DFT results

- F substituting for O at the (101) twin boundary in monoclinic HfO2, substituting for O 0.2 Å from the boundary plane, charge +1, one solute atom per 0.82 nm²: r²SCAN (remark: not checked against measurements; no finite-size charge correction) energy change on moving the solute from a substitutional site in bulk HfO2 to the segregation site -0.18 eV